[RPBE] single Co adatom on Ta(110) with W in a quarter of its top layer (remark: the same calculation in r2SCAN+rVV10 missed its lab check on metal adatoms; functionals disagree on its spin; the added element's arrangement is assumed): adsorption energy relative to the free atom (negative = bound) = -4.421 eV